DFT-r2SCAN predicts that PtCrGeO6 in P42nm has a Ge–O nearest-neighbor distance of 1.88 angstrom, a Cr–O nearest-neighbor distance of 1.91 angstrom and a Pt–O nearest-neighbor distance of 1.97 angstrom.
DFT-r2SCAN gives CaPt3Ga6 in P21/m a Pt–Ga nearest-neighbor distance of 2.50 angstrom and a Ca–Ga nearest-neighbor distance of 3.04 angstrom.
DFT-r2SCAN predicts that trigonal praseodymium aluminum silicide PrAl2Si2 in P-3m1 has an Al–Si nearest-neighbor distance of 2.51 angstrom and a Pr–Si nearest-neighbor distance of 3.08 angstrom.
r2SCAN+rVV10 predicts that monoclinic ordered Sr0.5Ca0.5PuTe2 in P2/m has a Pu–Te nearest-neighbor distance of 3.17 angstrom, a Ca–Te nearest-neighbor distance of 3.20 angstrom and a Sr–Te nearest-neighbor distance of 3.25 angstrom.
DFT-r2SCAN predicts that monoclinic strontium nickel silicide SrNiSi in P21/c has a Ni–Si nearest-neighbor distance of 2.22 angstrom and a Sr–Ni nearest-neighbor distance of 2.94 angstrom.
DFT-r2SCAN predicts that tetragonal intermetallic NiAl5 in I4/mcm has a Ni–Al nearest-neighbor distance of 2.44 angstrom.
DFT-r2SCAN gives orthorhombic copper silicide Cu2Si in Cmcm a smallest copper–copper separation d_min of 2.49 angstrom and a Cu–Si nearest-neighbor distance of 2.49 angstrom.
DFT-r2SCAN predicts that rhombohedral Ba2Au6SiBi in R-3m has an Au–Si nearest-neighbor distance of 2.43 angstrom, an Au–Bi nearest-neighbor distance of 3.00 angstrom and a Ba–Au nearest-neighbor distance of 3.54 angstrom.
DFT-r2SCAN gives KNa2H3 in P-3m1 a Na–H nearest-neighbor distance of 2.47 angstrom and a K–H nearest-neighbor distance of 2.70 angstrom.
DFT-r2SCAN predicts that orthorhombic intermetallic Ti4Ir3Pd in Pmma has a Ti–Ir nearest-neighbor distance of 2.64 angstrom and a Ti–Pd nearest-neighbor distance of 2.71 angstrom.
DFT-r2SCAN gives tetragonal Al2Pt2CoCrTi2 in P-4m2 a Co–Al nearest-neighbor distance of 2.62 angstrom, a Pt–Al nearest-neighbor distance of 2.62 angstrom, a Ti–Cr nearest-neighbor distance of 2.62 angstrom and a Ti–Pt nearest-neighbor distance of 2.62 angstrom.
DFT-r2SCAN gives AuAlBi in P4/nmm an Au–Al nearest-neighbor distance of 2.59 angstrom and an Au–Bi nearest-neighbor distance of 3.04 angstrom.
r2SCAN+rVV10 predicts that monoclinic InSI in P21/c has an In–S nearest-neighbor distance of 2.48 angstrom and an In–I nearest-neighbor distance of 2.75 angstrom.
r2SCAN+rVV10 gives CaY2Te4 in Cmcm an Y–Te nearest-neighbor distance of 3.00 angstrom and a Ca–Te nearest-neighbor distance of 3.12 angstrom.
r2SCAN+U gives monoclinic thallium cerium bromide Tl5Ce2Br12 in C2/m a Ce–Br nearest-neighbor distance of 2.85 angstrom and a Tl–Br nearest-neighbor distance of 2.97 angstrom.
DFT-r2SCAN predicts that orthorhombic intermetallic Cu2Zn3Al in Fddd has a Cu–Al nearest-neighbor distance of 2.61 angstrom and a smallest zinc–zinc separation d_min of 2.61 angstrom.